Calculated properties

compound, symmetry, case, theory, remark, result
Zn4SnSiO8, No. 82, "(110) biaxial strain, ε = -0.5%", rigid-ion Morse (force field), -, lowest zone-center optical phonon frequency (negative if imaginary) 93.83 cm-1
Li2FCl, P4/mmm, -, PBE+D3(BJ), -, mean atomic volume 12.7 Å3/atom
wurtzite Si0.5Ge0.5, No. 186, [1-100] axis strained uniaxially by -2%, GGA-PBE, -, calculated min. direct gap 0.382 eV
9R Li, R-3m, +1% uniaxial strain along [0001], DFT-LDA, -, DOS near EF (about ±0.2 eV) 0.501 states/eV per atom; Fermi-surface average of vF 7.607 10⁵ m/s
Au4In7Sb, No. 160, -, WC, doubtful: it includes the strain energy of another functional's geometry, ΔHf -0.20 eV/atom
YInAl2O6, No. 164, -, MACE-MPA-0 (machine-learned potential), -, lowest zone-center optical phonon frequency (negative if imaginary) 100.0 cm-1
WC, Cmcm, -, RPBE, -, DOS near EF (about ±0.2 eV) 0.421 states/eV per atom; Fermi-surface average of vF 7.184 10⁵ m/s
CrSO6, No. 139, at 7.5 gigapascals, GGA-PBE, -, mean atomic volume 10.2 Å3/atom
Pb2ZrTiO6, No. 25, Pm starting geometry, GGA-PBEsol, -, mean atomic volume 13.6 Å3/atom
CdH2O2, -, sheet, DFT-LDA, -, average in-plane Young's modulus Y2D 37.10 N/m
AlCl3, No. 12, "(001) biaxial strain, ε = +1.2%", HSE06@PBE, -, calculated electronic band gap 6.60 eV
Co2NiCu2, No. 44, "(010) biaxial strain, ε = +0.5%", GGA-PBEsol, -, DOS near EF (about ±0.2 eV) 1.083 states/eV per atom; spin polarization near EF -69.09 %; largest atomic spin magnetic moment 1.624 Bohr magnetons; E_strained − E_unstrained 0.351 meV per atom; avg. in-plane stress (+ = tension) 1.113 GPa